First-principles data

MgTl2NiF7 (Imma, #74) by PBE+U → net moment 0.00 μB/atom